First-principles data

BaMnFeF7 in C2/c by r2SCAN+U => mean spins with what they induce (Fe) 5 μB
SrFeIrO6 in P312 by r²SCAN => mean spins with what they induce (Fe) 3.87 μB, mean spins with what they induce (Ir) 2.64 μB
Nb3Cr2Mn7 in R-3m by r²SCAN => mean spins with what they induce (Cr) 2.39 μB
Sc3Fe2Ge3 in Cmcm by r²SCAN (remark: With all its spins parallel, the crystal lies 26 meV per spin above this order in r2SCAN, which is far less than in the model. So its spins don't follow the model, and none of these values can be relied on) => mean spins with what they induce (Fe) 1.69 μB
VSbO4 in I41md by r²SCAN => mean spins with what they induce (V) 2 μB
Ti2PtZn in I4/mmm by r²SCAN => mean spins with what they induce (Ti) 0.83 μB
NaVSi2O6 pyroxene by r2SCAN+U => mean spins with what they induce (V) 2 μB
DyFeC2 in Amm2 by r²SCAN (remark: With all its spins parallel, the crystal lies 20 meV per spin above this order in r2SCAN, which is far more than in the model. So its spins don't follow the model, and none of these values can be relied on) => mean spins with what they induce (Fe) 1.78 μB